We ran r2SCAN on BiSc6S4 in Cmcm and found that its reflectivity at 450 nm is 30 %, its reflectivity at 550 nm is 50 %, its reflectivity at 633 nm is 58 % and its reflectivity at 650 nm is 60 %.
When Zn2BeO3 in Imm2 is calculated with r2SCAN shifted to the HSE06 gap, the energy at which direct absorption first reaches 1 per micrometre is 3.63 eV, the theoretical offset of the absorption onset above the band gap is 0.06 eV, the energy at which direct absorption first reaches 10 per micrometre is 4.54 eV, the direct absorption coefficient at 589 nm is 0.00 per μm and the limiting efficiency of a 0.5-micrometre-thick solar cell based on the direct absorption spectrum is 0.7 %.
We ran r2SCAN on Sr2BiZnO5 in Cmc2_1 and found that its C11 is 222 GPa, its C12 is 65.5 GPa, its C13 is 60.3 GPa, its C22 is 190 GPa, its C23 is 78.4 GPa and its C33 is 117 GPa.
We ran r2SCAN on ScFeGe in Pnma and found that its plasma frequency ωp is 2.62 eV, its vF,rms is 2.60 ×10⁵ m/s, its product of resistivity and mean free path is 19.6 ×10⁻¹⁶ Ω m², its lowest plasma frequency ωp is 2.27 eV, its max. plasma freq. is 3.07 eV and its figure of merit ρλ along the optimal transport axis is 13.7 ×10⁻¹⁶ Ω m².
When SrPb5S6 in C2/m is calculated with r2SCAN+rVV10, the n-type DOS effective mass is 0.30 m0, the CB effective density of states at 300 K is 4e+18 cm⁻³, the spacing of the two lowest CBs is 0.79 eV, the effective mass of a hole (m*h) is 0.36 m0, the density of states effective mass of holes is 0.46 m0 and the effective density of states in the valence band at 300 K is 7.8e+18 cm⁻³.
When TaNiPt14 in P4/mmm is calculated with r2SCAN, the shortest Ni–Pt distance is 2.73 angstrom, the smallest platinum–platinum separation d_min is 2.73 angstrom and the shortest Ta–Pt distance is 2.74 angstrom.
When Ta4Fe2N in Fd-3m is calculated with r2SCAN, the volume per atom is 14.0 Å3/atom.
We ran r2SCAN on Ta4GaC2P in P-6m2 and found that its total DOS at the Fermi energy calculated with SOC is 0.29 per eV per atom.